DFT results

Compound & System & Functional & Remark & Result \\
\hline
a-MoO3 with 4.1 OH/nm² (Mo native oxide model) & reaction O-H* + Ru(tmm)(CO)3 → O-Ru(CO)3(tmm·H)* (Ru(tmm)(CO)3 = tricarbonyl(trimethylenemethane)ruthenium) at a full inhibitor layer of ethanol (bound by EtOH + OH* → C2H5O* + H2O; 3.4 per nm²), 1.46 nm² periodic slab, gas held at 10 Pa & transition-state theory on HSE06-D3(BJ)//r2SCAN+rVV10 & not checked against measurements; from a constrained structure, not a true saddle; one patch of a glass that a learned potential made; the product can fall back, so it assumes a further step that takes 1 s; with estimated vibrations & log10 of the net rate per site in s⁻¹ at 150 °C, ignoring competing reactions -2.7; log10 of the net rate per site in s⁻¹ at 250 °C, ignoring competing reactions -4.5; log10 of the net rate per site in s⁻¹ at 350 °C, ignoring competing reactions -5.9 \\
TiN(100) (clean surface) & reaction HfCl4 → HfCl3* + Cl* at a full inhibitor layer of aniline (bound by aniline → C6H6N* + ½ H2; 4.5 per nm²), less one molecule per cell,, 1.78 nm² periodic slab, gas held at 10 Pa & transition-state theory on optB88-vdW//r2SCAN+rVV10 & not checked against measurements; from a constrained structure, not a true saddle; the top may be a constrained point on the way into the layer; with estimated vibrations & log10 of the net rate per site in s⁻¹ at 150 °C, ignoring competing reactions 1.8; log10 of the net rate per site in s⁻¹ at 250 °C, ignoring competing reactions 1.3; log10 of the net rate per site in s⁻¹ at 350 °C, ignoring competing reactions 1.0 \\
clean (0001) facet of Ru & reaction Ru(tmm)(CO)3 → C7H5O3Ru* + H* (by C-H scission; Ru(tmm)(CO)3 = tricarbonyl(trimethylenemethane)ruthenium) at a full inhibitor layer of phenol (bound by phenol → C6H5O* + ½ H2; 2.5 per nm²), 1.57 nm² periodic slab, gas held at 10 Pa & transition-state theory on r2SCAN+rVV10 & not checked against measurements; assumes that the H is carried off; with estimated vibrations & log10 of the net rate per site in s⁻¹ at 150 °C, ignoring competing reactions -18.6; log10 of the net rate per site in s⁻¹ at 250 °C, ignoring competing reactions -15.3; log10 of the net rate per site in s⁻¹ at 350 °C, ignoring competing reactions -13.0 \\
Si(100)(2×1) saturated with one NH2/H pair per dimer (all NH2 on one side of the row) & reaction Si-H* + HfCp(NMe2)3 → Si-Hf(C5H5)(NMe2)2* + HNMe2 (HfCp(NMe2)3 = (cyclopentadienyl)tris(dimethylamido)hafnium), 1.18 nm² periodic slab, gas held at 10 Pa & transition-state theory on HSE06-D3(BJ)//r2SCAN+rVV10 & r2SCAN+rVV10 missed its lab check on sticking probabilities; a lower path may exist; with estimated vibrations & log10 of the net rate per site in s⁻¹ at 150 °C, ignoring competing reactions -4.7; log10 of the net rate per site in s⁻¹ at 250 °C, ignoring competing reactions -4.8; log10 of the net rate per site in s⁻¹ at 350 °C, ignoring competing reactions -4.8; log10 of the net rate per site in s⁻¹ at 450 °C, ignoring competing reactions -4.8 \\
amorphous Al2O3 with 7.2 OH/nm² & reaction [C6H5N]H* + InMe3 → [C6H5N]InMe2* + CH4 (InMe3 = trimethylindium) at a full inhibitor layer of aniline (bound by aniline + OH* → C6H6N* + H2O; 4.5 per nm²), less one molecule per cell,, surface cell area 1.11 nm² & r2SCAN+rVV10 & one patch of a glass that a learned potential made; the slab has a lower form & Bader partial charge on the reacting N atom in the transition-state structure -1.60 e; Bader partial charge on the reacting H atom in the transition-state structure 0.37 e; Bader partial charge on the reacting In atom in the transition-state structure 1.36 e; Bader partial charge on the reacting C atom in the transition-state structure -0.44 e \\
amorphous SiO2 with 4.1 OH/nm² & reaction O-H* + GaMe3 → O-GaMe2* + CH4 (GaMe3 = trimethylgallium) at a full inhibitor layer of (dimethylamino)trimethylsilane (bound by SiMe3(NMe2) + H* → SiC3H9* + C2H7N; 2.8 per nm²), less one molecule per cell,, 1.45 nm² periodic slab, gas held at 10 Pa & transition-state theory on r2SCAN+rVV10 & not checked against measurements; one patch of a glass that a learned potential made; the slab has a lower form; with estimated vibrations & lg(k_des/s⁻¹) for gaseous product desorption, T = 250 °C 12.6; log10 of the reactive sticking coefficient at 250 °C -8.1 \\
amorphous Si3N4 with 4.3 NH2 and 4.3 NH per nm², carrying the product of N-H* + Ru(EtCp)(NC4H4) → N-Ru(EtCp)* + pyrrole & reaction Ru(EtCp)* + H2 → RuH* + EtCpH, 1.16 nm² periodic slab, gas held at 10 Pa & transition-state theory on r2SCAN+rVV10 & not checked against measurements; a lower path may exist; its edge-sharing tetrahedra may be unusually reactive; one patch of a glass that a learned potential made; the precursor's own reaction is doubtful; the saddle covers only part of the step; the slab has a lower form; with estimated vibrations & log₁₀ of the Arrhenius prefactor for the surface reaction starting from the adsorbed state, in s⁻¹, at 250 °C 10.4; common logarithm of the forward reaction rate coefficient (per second, from the adsorbed state) at 250 °C 2.8 \\
amorphous HfO2 with 6.7 OH/nm² & reaction O-H* + ZnEt2 → O-ZnEt* + C2H6 (ZnEt2 = diethylzinc), 1.19 nm² periodic slab, gas held at 10 Pa & transition-state theory on ωB97M-V//r2SCAN+rVV10 & r2SCAN+rVV10 missed its lab check on sticking probabilities; one patch of a glass that a learned potential made & log10 of the net rate per site in s⁻¹ at 150 °C, ignoring competing reactions 2.4; log10 of the net rate per site in s⁻¹ at 250 °C, ignoring competing reactions 1.8; log10 of the net rate per site in s⁻¹ at 350 °C, ignoring competing reactions 1.3; log10 of the net rate per site in s⁻¹ at 450 °C, ignoring competing reactions 1.0 \\
clean c-TaN(100), distorted & HfCl4 adsorbed on a full inhibitor layer of acetic acid (bound by AcOH → C2H3O2* + ½ H2; 5.2 per nm²), less one molecule per cell,, surface cell area 1.54 nm² & r2SCAN+rVV10 & not checked against measurements; its electronic state is in doubt; the ideal slab's distortion is peculiar to this cell & adsorption energy of the intact molecule, negative when bound -3.10 eV \\
bare Cu(111) & reaction [C7H8N]* + HfCl4 → Cl* + [C7H8N]HfCl3 at a full inhibitor layer of p-toluidine (bound by toluidine → C7H8N* + ½ H2; 4.0 per nm²), less one molecule per cell,, 1.48 nm² cell & r2SCAN+rVV10 & not checked against measurements & ΔE_rxn (separated reactants → separated products) 0.27 eV \\
Si(110) capped with one H on every top Si atom, compared with amorphous SiO2 at 4.1 OH per nm² & initial uptake of (cyclopentadienyl)tris(dimethylamido)hafnium with no inhibitor, p_precursor = 10 Pa & transition-state theory on ωB97M-V//r2SCAN+rVV10 (no better than guessing on published processes) & r2SCAN+rVV10 missed its lab check on sticking probabilities; first steps on ideal surfaces, not a film's selectivity; one patch of a glass that a learned potential made; the slab has a lower form; this approach missed its lab check on selectivity; uptake on H-terminated Si(110) may be too high & log10 of the uptake rate on H-terminated Si(110) over that on SiO2 at 150 °C -9.4; log10 of the uptake rate on H-terminated Si(110) over that on SiO2 at 250 °C -8.9; log10 of the uptake rate on H-terminated Si(110) over that on SiO2 at 350 °C -8.5 \\
hydroxylated monoclinic ZrO2(-111), with 4.5 bridging OH per nm², carrying the product of O-H* + Ru(EtCp)(dmpd) → O-Ru(EtCp)* + Hdmpd & reaction Ru(EtCp)* + H2 → RuH* + EtCpH, surface cell area 1.33 nm² & r2SCAN+rVV10 & not checked against measurements & ΔE_rxn (separated reactants → separated products) 2.93 eV \\
Mo(110)-(2×1)-O (0.5 ML, threefold hollow sites) & reaction Ru(tmm)(CO)3 → Ru(tmm)(CO)2* + CO* (Ru(tmm)(CO)3 = tricarbonyl(trimethylenemethane)ruthenium) at a full inhibitor layer of butanethiol (bound by BuSH → C4H9S* + ½ H2; 5.0 per nm²), surface cell area 1.82 nm² & rev-vdW-DF2//r2SCAN+rVV10 & not checked against measurements & reaction energy before product desorption, relative to the separated reactants 1.13 eV \\
NiAl(110) (clean surface) & tricarbonyl(trimethylenemethane)ruthenium adsorbed, surface cell area 0.92 nm² & r2SCAN+rVV10 & not checked against measurements; the adsorbed molecule has a nearly broken bond & adsorption energy of the intact molecule, negative when bound -1.71 eV \\
H-capped germanium (100)-(2×1) surface, one H on each atom of the dimers & reaction Ge-H* + MoF6 → Ge-MoF5* + HF, 1.28 nm² periodic slab, gas held at 10 Pa & transition-state theory on r2SCAN+rVV10 & this method missed its lab check on sticking probabilities; an electron probably moves on adsorption; the path was followed in a higher electronic state; with estimated vibrations & log₁₀ of the Arrhenius prefactor for the surface reaction starting from the adsorbed state, in s⁻¹, at 250 °C 11.0; common logarithm of the forward reaction rate coefficient (per second, from the adsorbed state) at 250 °C -3.1 \\
Si0.5Ge0.5(100)-(2×1):H (1 H per dimer atom) & reaction Ge-H* + SiH3Cl → Ge-Cl* + SiH4, surface cell area 1.22 nm² & r2SCAN+rVV10 & this method missed its lab check on barriers; one random arrangement of the alloy & energy barrier with respect to the adsorbed state 1.58 eV; apparent barrier (transition state vs. separated reactants) 1.31 eV \\